Crystal	Space group	Theory	Shear modulus [GPa]	Modulus of elasticity in tension [GPa]
Ni2Zn11	I-43m	DFT (r2SCAN)	55	142
Rh2SrH7	#65	DFT (r2SCAN)	43	112